Simulation summary

[DFT (PBE)] IrMn₃ (P6₃/mmc, hexagonal), +3% uniaxial deformation along [1-100]: density of states within about 0.2 eV of the Fermi level = 1.098 states/eV per atom, energy relative to the unstrained cell = 11.09 meV/atom, uniaxial stress, positive in tension = 10.45 GPa